DFT results

Within r2SCAN+rVV10 shifted to the HSE06 gap, TlCdPuCl6 [P-31c] is found to have an ordinary index n_o at 589 nm (E ⊥ c) of 1.76 and a refractive index for 589 nm light polarised parallel to the c-axis of 1.74.
Within r2SCAN+rVV10 shifted to the HSE06 gap, C34H20 [#5] is found to have a refractive index n_b at 589 nm of 1.71, a refractive index at 589 nm at 21° to the c axis of 2.16 and an index of refraction at 589 nm along a principal axis tilted 18° from a of 2.32.
yttrium silver scandium sulfide (YAg2ScS4) [#10] was studied in r2SCAN shifted to the HSE06 gap, where its refractive index at 589 nm approximately along c* equals 2.72, its index of refraction at 589 nm along a principal axis tilted 3° from a equals 2.80 and its refractive index n_b at 589 nm equals 2.86.
Within r2SCAN+U+rVV10 shifted to the HSE06 gap, TlMgMnCl5 [C2/c] is found to have an index of refraction at 589 nm along a principal axis tilted 33° from a of 1.81, a refractive index n_b at 589 nm of 1.85 and a refractive index at 589 nm at 53° to the c axis of 1.86.
potassium nickel neptunium sulfide (KNiNpS3) [#63] was studied in r2SCAN shifted to the HSE06 gap, where its index of refraction for a-polarized light (589 nm) equals 4.01, its refractive index n_b at 589 nm equals 2.33 and its refractive index for 589 nm light polarised parallel to the c-axis equals 3.38.
ZnFeSiO4 [Cmcm] was studied in r2SCAN+U shifted to the HSE06 gap, where its index of refraction for a-polarized light (589 nm) equals 1.83, its refractive index n_b at 589 nm equals 1.89 and its refractive index for 589 nm light polarised parallel to the c-axis equals 1.87.
lead tungsten fluoride (PbWF5) [#15] was studied in r2SCAN+U shifted to the HSE06 gap, where its refractive index at 589 nm at 14° to the c axis equals 1.70, its refractive index n at 6° from [010] (λ = 589 nm) equals 1.70 and its index of refraction at 589 nm along a principal axis tilted 34° from a equals 1.73.
marcasite-type OsP2 [Pnnm] was studied in r2SCAN shifted to the HSE06 gap, where its index of refraction for a-polarized light (589 nm) equals 4.47, its refractive index n_b at 589 nm equals 4.41 and its refractive index for 589 nm light polarised parallel to the c-axis equals 4.01.
Cr2TcAsO6 [#1] was studied in r2SCAN+U shifted to the HSE06 gap, where its refractive index at 589 nm at 30° to the c axis equals 2.71, its refractive index n at 18° from [010] (λ = 589 nm) equals 3.07 and its index of refraction at 589 nm along a principal axis tilted 52° from a equals 3.23.
Within r2SCAN+U shifted to the HSE06 gap, magnesium cobalt manganese oxide (MgCoMn3O8) [#12] is found to have a refractive index at 589 nm approximately along c* of 2.05 and an index of refraction at 589 nm along a principal axis tilted 6° from a of 2.41.
Ba5Bi5O13 [C2] was studied in r2SCAN shifted to the HSE06 gap, where its refractive index at 589 nm at 39° to the c axis equals 2.35, its refractive index n_b at 589 nm equals 2.53 and its index of refraction at 589 nm along a principal axis tilted 27° from a equals 2.64.
neodymium iron oxide (Nd3FeO6) [#36] was studied in r2SCAN+U shifted to the HSE06 gap, where its index of refraction for a-polarized light (589 nm) equals 2.02, its refractive index n_b at 589 nm equals 2.02 and its refractive index for 589 nm light polarised parallel to the c-axis equals 2.05.